DFT results

Formula; Space group; System; Theory; Remark; Result
InGaZnO4 in the amorphous phase; -; "O atom (of those within 4 Å) whose 1s level changes most at an O vacancy holding one H (charge -1; with two electrons trapped on metals)"; HSE06 ΔSCF on r2SCAN geometries; "not checked against measurements; a learned potential made the glass; without the cell's charged background, about 0.2 eV higher per unit of positive charge; most sites may ionize in a larger cell; some sites aren't minima in HSE06; some sites include a lasting rearrangement of the glass; most sites are probably less stable than at charge +1"; "O 1s XPS binding-energy shift from the element's mean in the defect-free film (66-site average) -0.41 eV; ΔBE(O 1s) relative to the O mean in the defect-free film (min of 66 sites) -1.33 eV; maximum ΔEB(O 1s) over 66 sites, referenced to the mean for O in the defect-free film 0.93 eV; O 1s core-level binding energy shift relative to the O average in the defect-free film, averaged over the 6 sites bonded to 2 Ga and 1 Zn -0.24 eV; O 1s core-level binding energy shift relative to the O average in the defect-free film, averaged over the 5 sites bonded to 1 Ga and 2 Zn -0.68 eV; O 1s core-level binding energy shift relative to the O average in the defect-free film, averaged over the 9 sites bonded to 2 In and 1 Ga -0.28 eV"
HfO2 film on the Si(001) substrate; -; "O atom (bonded to 3 Hf at 2.08 to 2.12 Å; 3.1 Å from the defect's centre; 2.4 Å into the amorphous HfO2 from the interface) at a Si dangling bond (backed by three Si) with added F (charge 0; 0.1 Å into the amorphous HfO2 from the interface) in a stack"; HSE06 ΔSCF; "atoms' shifts narrowly missed their lab check; one small model of the interface"; EB − ⟨EB⟩ for O 1s (average taken inside the amorphous HfO2 without the defect) -0.11 eV
amorphous InGaZnO_x (In/Ga/Zn molar ratio 1/1/2); -; O atom (of those within 4 Å) whose 1s level changes most at an O vacancy (charge 0); r2SCAN ΔSCF; "not checked against measurements; a learned potential made the glass; some sites may ionize in a larger cell; some sites aren't minima in HSE06; some sites include a lasting rearrangement of the glass"; "ΔEB(O 1s) relative to the O average in the defect-free film (mean of the 3 sites coordinated to 1 In, 1 Ga and 1 Zn) -0.17 eV; ΔEB(O 1s) relative to the O average in the defect-free film (mean of the 7 sites coordinated to 1 In, 1 Ga and 2 Zn) 0.04 eV"
amorphous indium gallium oxide with an atomic In:Ga ratio of 2:1; -; O atom (neighbours Ga at 1.89 Å (which has 5 O), Ga at 1.98 Å (5 O), In at 2.12 Å (5 O)), pristine, quenched model 6; r2SCAN ΔSCF; "not checked against measurements; a learned potential made the glass"; O 1s chemical shift in binding energy, referenced to the average of all O sites in the defect-free film -0.03 eV
AlN(0001), with three F for every four top Al atoms; -; "O atom (bonded to H and C, and to Al of the surface; donating an H bond to F) of intact adsorbed acetic acid, coverage 1.00 per nm²"; r2SCAN ΔSCF on r2SCAN+rVV10 geometries; "not checked against measurements; the slab has an unscreened polarization field; a bond of the surface opens"; "XPS chemical shift of O 1s vs. O bonded to H and C in the free AcOH molecule 1.20 eV; initial-state part of the O 1s BE shift, referenced to O bonded to H and C in gaseous AcOH 3.06 eV; final-state term of the O 1s core-level binding energy shift relative to the free AcOH molecule, O bonded to H and C -1.86 eV"
amorphous Al2O3 on the (-201) surface of β-Ga2O3; -; "O atom (bonded to 2 Al at 1.80 to 1.83 Å and 1 Ga at 1.95 Å; 2.6 Å from the defect's centre; 1.2 Å into the amorphous Al2O3 from the interface) at an O vacancy (charge 0; 0.8 Å into the β-Ga2O3 from the interface) in a stack"; HSE06 ΔSCF; "atoms' shifts narrowly missed their lab check; one small model of the interface; the glass has partly ordered"; change in the same atom's O 1s binding energy on introducing the defect 0.30 eV
amorphous In-Zn oxide (In:Zn = 1:5); -; O atom (neighbours Zn at 1.96 Å (which has 4 O), Zn at 1.97 Å (4 O), Zn at 2.02 Å (5 O), In at 2.14 Å (6 O)), defect-free, quenched sample 5; LAK ΔSCF on r2SCAN geometries; "not checked against measurements; a learned potential made the glass"; O 1s chemical shift in binding energy, referenced to the average of all O sites in the defect-free film -0.14 eV
amorphous Al2O3 on an amorphous SiO2 substrate; -; "O atom (bonded to 3 Al at 1.79 to 1.90 Å; 3.4 Å from the defect's centre; 3.8 Å into the amorphous Al2O3 from the other interface) at an O vacancy (charge +2; 4.4 Å into the amorphous Al2O3 from the interface) in a stack"; r2SCAN ΔSCF on HSE06 geometries; "atoms' shifts narrowly missed their lab check; one small model of the interface; includes a wider rearrangement of the stack"; change in the same atom's O 1s binding energy on introducing the defect 1.10 eV
α-cristobalite SiO2(101) slab with single (Q3) silanols at a coverage of 4.9 nm⁻²; -; "O atom (in CH5O3Si; bonded to 2 O) of the adsorbed product of the step O-SiH2Me* + O3 → O-SiHMe(OOOH)* (earlier: SiH3Me binds at O-H and loses H as H2), surface concentration Γ = 0.61 nm⁻²"; HSE06 ΔSCF on r2SCAN+rVV10 geometries; "not checked against measurements; the product may have lower forms; less sure, as electrons probably drifted into a level that the hole pulls down"; O 1s BE shift relative to gas-phase O3, O bonded to 2 O -6.57 eV
amorphous indium zinc oxide with an atomic In:Zn ratio of 1:2; -; "O atom (neighbours Zn at 1.94 Å (which has 4 O), Zn at 1.97 Å (4 O), Zn at 2.00 Å (4 O), In at 2.19 Å (4 O); 3.15 Å from the defect) at an O vacancy (charge 0; the missing O was bonded to 1 In and 3 Zn; nearest metals Zn at 1.6 Å, In at 1.6 Å, Zn at 2.2 Å, Zn at 2.8 Å and In at 3.3 Å)"; HSE06 ΔSCF on r2SCAN geometries; "not checked against measurements; a learned potential made the glass; it may ionize in a larger cell"; O 1s chemical shift in binding energy, referenced to the average of all O sites in the defect-free film -0.28 eV
amorphous Ga-Zn oxide (Ga:Zn = 1:1); -; "O atom (of a hydroxyl; neighbours Ga at 1.90 Å (which has 5 O), Zn at 2.02 Å (4 O); H at 0.973 Å; 0.97 Å from the defect) at interstitial H (charge +1; as a hydroxyl; nearest metals Ga at 2.4 Å, Ga at 2.4 Å, Zn at 2.5 Å, Zn at 2.6 Å and Zn at 2.9 Å)"; r2SCAN ΔSCF; "a learned potential made the glass; without the cell's charged background, about 0.2 eV higher per unit of positive charge"; O 1s chemical shift in binding energy, referenced to the average of all O sites in the defect-free film 1.04 eV
monoclinic ZrO2; -; Ti–C complex (Ti_Zr–C_O), charge +2, on the O site with 3 Zr at 2.05 to 2.16 Å, atom: O with 1 C at 1.49 Å, 2 Zr at 2.21 to 2.22 Å and 1 Ti at 2.34 Å, 1.5 Å from the defect; PBEsol ΔSCF on r2SCAN geometries; such values missed their lab check; "oxygen 1s core-electron binding energy minus its value at the same site in the defect-free lattice 1.71 eV; O 1s BE shift referenced to the mean over O sites in the pristine host 1.49 eV"
amorphous gallium zinc oxide with an atomic Ga:Zn ratio of 1:5; -; "O atom (neighbours Zn at 1.93 Å (which has 3 O), Zn at 1.97 Å (4 O), Zn at 2.01 Å (4 O), Zn at 2.02 Å (4 O); 2.79 Å from the defect) at an O vacancy (charge 0; the missing O was bonded to 5 Zn; nearest metals Zn at 1.9 Å, Zn at 2.0 Å, Zn at 2.1 Å, Zn at 2.4 Å and Zn at 2.6 Å)"; HSE06 ΔSCF on r2SCAN geometries; "not checked against measurements; a learned potential made the glass"; O 1s chemical shift in binding energy, referenced to the average of all O sites in the defect-free film -0.04 eV
amorphous gallium zinc oxide with an atomic Ga:Zn ratio of 5:1; -; "O atom (neighbours Ga at 1.85 Å (which has 4 O), Ga at 1.88 Å (4 O), Ga at 1.93 Å (4 O); 2.43 Å from the defect) at an O vacancy (charge +2; the missing O was bonded to 3 Ga; nearest metals Ga at 2.0 Å, Ga at 2.1 Å, Ga at 2.7 Å, Ga at 2.7 Å and Zn at 3.2 Å)"; LAK ΔSCF on r2SCAN geometries; "not checked against measurements; a learned potential made the glass; without the cell's charged background, about 0.2 eV higher per unit of positive charge"; O 1s chemical shift in binding energy, referenced to the average of all O sites in the defect-free film 0.89 eV
hydroxylated hexagonal La2O3(0001) with a surface OH concentration of 10.0 × 10¹⁴ cm⁻²; -; "surface O atom (bonded to H and 3 La; donating an H bond to S; 0.7 Å below the adsorbate-free surface's top heavy atom) beside reacted H2S (split into SH (on La) and H (on O)), surface concentration Γ = 0.83 nm⁻²"; HSE06 ΔSCF on r2SCAN+rVV10 geometries; "its lab check passed, but had no case like this; one of several forms of this termination; the surface is metastable, as it has a lower form; the substrate's O line converged slowly; other products may be lower; a little less sure, as it converged slowly"; O 1s BE shift from the substrate signal 2.08 eV
amorphous ZrO2 on amorphous Al2O3; -; "O atom (bonded to 1 Al at 1.82 Å and 2 Zr at 2.09 to 2.11 Å; 0.2 Å from the defect's centre; at the interface) at an O vacancy (charge +1; spin moment 1 μB; 0.1 Å into the amorphous Al2O3 from the interface) in a stack"; r2SCAN ΔSCF on HSE06 geometries; "atoms' shifts narrowly missed their lab check; one small model of the interface; the mean of any spin-split line; atoms move off their sites; the defect has rebonded away from its first site"; change in the same atom's O 1s binding energy on introducing the defect 1.31 eV
amorphous indium zinc oxide with an atomic In:Zn ratio of 2:1; -; "O atom (neighbours Zn at 2.13 Å (which has 4 O), In at 2.16 Å (6 O), In at 2.16 Å (5 O), In at 2.24 Å (6 O); 1.73 Å from the defect) at an O vacancy (charge +2; the missing O was bonded to 3 In and 1 Zn; nearest metals Zn at 2.0 Å, In at 2.4 Å, In at 2.5 Å, In at 2.6 Å and In at 3.3 Å)"; r2SCAN ΔSCF; "not checked against measurements; a learned potential made the glass; without the cell's charged background, about 0.2 eV higher per unit of positive charge"; O 1s chemical shift in binding energy, referenced to the average of all O sites in the defect-free film 0.49 eV
SiO2/4H-SiC structure with polar interfaces; -; "O atom (bonded to 2 Si at 1.61 to 1.63 Å with an angle of 137°; 4.7 Å from the defect's centre; 5.3 Å into the amorphous SiO2 from the interface at the C face (000-1) of 4H-SiC) at an O vacancy (charge 0; 2.5 Å into the amorphous SiO2 from the interface at the C face (000-1) of 4H-SiC) in a stack"; PBEsol ΔSCF on HSE06 geometries; "atoms' shifts narrowly missed their lab check; one small model of the interface"; "EB − ⟨EB⟩ for O 1s (average taken inside the amorphous SiO2 without the defect) -0.09 eV; O 1s binding energy shift due to initial-state effects, relative to the line averaged over the interior of the amorphous SiO2 before the defect is introduced -0.03 eV; O 1s CLS, screening part (ref. mean line inside defect-free a-SiO2) -0.06 eV"
α-Al2O3; R-3c; Hf on Al's site next to interstitial O, charge +1, atom: O with 1 O at 1.43 Å, 1 Al at 1.73 Å and 1 Hf at 2.25 Å, part of the defect; HSE06 ΔSCF on r2SCAN geometries; such values missed their lab check; O 1s core-level shift relative to the perfect crystal 2.19 eV
amorphous SiO2 between Mo(110) electrodes with 1.8 more O per nm²; -; "O atom (bonded to 1 Si at 1.57 Å and 1 La at 2.24 Å with an angle of 120°; bonded to the added La; 3.5 Å into the amorphous SiO2 from the electrode's outer plane) at La on Si's site (3.9 Å into the amorphous SiO2 from the electrode's outer plane) in a stack"; PBEsol ΔSCF on r2SCAN geometries; "atoms' shifts narrowly missed their lab check; one small model of the interface; the stack has a lower, rebuilt form; includes a wider rearrangement of the stack; atoms move off their sites; the shift's zero is unsure by a few tenths of an eV"; "O 1s binding energy minus its average over sites 3 to 5.5 Å from the metal in amorphous SiO2 without the defect -2.55 eV; initial-state contribution to the O 1s core-level shift relative to the average line 3 to 5.5 Å from the metal in defect-free amorphous SiO2 -1.41 eV; final-state contribution to the O 1s core-level shift relative to the average line 3 to 5.5 Å from the metal in defect-free amorphous SiO2 -1.14 eV"
amorphous ZrO2 on an amorphous SiO2 substrate; -; "O atom (bonded to 3 Zr at 1.97 to 2.17 Å; 3.3 Å from the defect's centre; 1.5 Å into the amorphous ZrO2 from the interface) at an O vacancy (charge 0; 2.8 Å into the amorphous ZrO2 from the interface) in a stack"; r2SCAN ΔSCF on HSE06 geometries; "atoms' shifts narrowly missed their lab check; one small model of the interface; includes a wider rearrangement of the stack; atoms move off their sites"; EB − ⟨EB⟩ for O 1s (average taken inside the amorphous ZrO2 without the defect) 0.06 eV
In2O3 in the amorphous phase; -; "O atom (of a hydroxyl; neighbours In at 2.11 Å (which has 5 O), In at 2.25 Å (4 O), In at 2.46 Å (5 O); H at 1.027 Å; 1.03 Å from the defect) at interstitial H (charge -1; as a hydroxyl; nearest metals In at 2.5 Å, In at 2.7 Å, In at 2.8 Å, In at 2.9 Å and In at 2.9 Å)"; r2SCAN ΔSCF; "a learned potential made the glass; it may ionize in a larger cell; metals trap two of the electrons, and in HSE06 such forms are almost never as stable as charge +1; includes a lasting rearrangement of the glass; without the cell's charged background, about 0.2 eV higher per unit of positive charge"; O 1s chemical shift in binding energy, referenced to the average of all O sites in the defect-free film 0.63 eV
amorphous indium zinc oxide with an atomic In:Zn ratio of 5:1; -; "O atom (neighbours In at 2.08 Å (which has 5 O), In at 2.12 Å (5 O), In at 2.21 Å (6 O), Zn at 2.25 Å (5 O); 3.72 Å from the defect) at an O vacancy holding two H (charge 0; as two H on metals; the missing O was bonded to 3 In; nearest metals In at 1.8 Å, In at 2.3 Å, In at 2.4 Å, In at 3.1 Å and In at 3.3 Å)"; HSE06 ΔSCF on r2SCAN geometries; "not checked against measurements; a learned potential made the glass"; O 1s chemical shift in binding energy, referenced to the average of all O sites in the defect-free film -0.30 eV
HfO2/SiO2 (IL)/Si(001); -; "O atom (bonded to 1 Si at 1.69 Å and 2 Hf at 1.99 to 2.32 Å; 2.0 Å from the defect's centre; 0.3 Å into the amorphous SiO2 from the SiO2/HfO2 interface nearest the channel's upper face) at an O vacancy (charge 0; 0.5 Å into the amorphous SiO2 from the SiO2/HfO2 interface nearest the channel's upper face) in a stack"; PBEsol ΔSCF on HSE06 geometries; "atoms' shifts narrowly missed their lab check; one small model of the interface; a final state kept from drawing electrons into an empty level"; "shift in the oxygen 1s binding energy from its average in the interior of the amorphous SiO2 on the channel's upper face in the structure without the defect 0.22 eV; initial-state (ground-state) contribution to the O 1s CLS vs. the mean line in defect-free amorphous SiO2 on the upper face of the channel 1.00 eV; screening part of the O 1s core-level binding-energy shift vs. the average line in defect-free a-SiO2 on the channel's upper face -0.78 eV"